Simulation summary

Compound  Space group  Case  Method  Remark  Result
amorphous InGaZnO_x (In/Ga/Zn molar ratio 2/1/3)  -  O atom (bonded to 1 In and 3 Zn; to 1 In and 2 Zn without the defect; 3.05 Å from the defect) at interstitial H (charge -1; as H on metal; nearest metals Zn at 1.5 Å, Zn at 1.8 Å, Zn at 1.9 Å, Zn at 2.9 Å and Zn at 3.4 Å)  LAK on r²SCAN geometries  such values missed their lab check; a learned potential made the glass; usually not the lowest form at this charge; includes a lasting rearrangement of the glass  ¹⁷O quadrupolar coupling constant C_Q 3.05 MHz
amorphous In-Ga mixed oxide with a molar In-to-Ga ratio of 1:1  -  In atom (bonded to 6 O at 2.10 to 2.45 Å), defect-free quenched configuration #5  LAK on r²SCAN geometries  such values missed their lab check, which had only other elements; a learned potential made the glass; the sign means little, as η is near 1  ¹¹⁵In quadrupolar coupling constant C_Q -200 MHz
CoSi2  Fm-3m  fluorite-type structure, in shear on (111) along [1-10], other stresses relaxed  PBEsol  not checked against measurements; in r2SCAN an instability sets in before the peak  engineering shear strain at peak shear stress 33.7 %
am-In₂O₃  -  O atom (bonded to 4 In; 2.75 Å from the defect) at an O vacancy with one H 2.5 Å away (charge -1; as H on metal; the missing O was bonded to 3 In; the metals nearest to the vacant site are In at 1.7 Å, In at 2.0 Å, In at 2.5 Å, In at 3.3 Å and In at 4.0 Å)  HSE06 on r²SCAN geometries  such values missed their lab check; a learned potential made the glass; it may ionize in a larger cell; metals trap two of the electrons, and in HSE06 such forms are almost never as stable as charge +1; the sign means little, as η is near 1  ¹⁷O quadrupolar coupling constant C_Q -4.13 MHz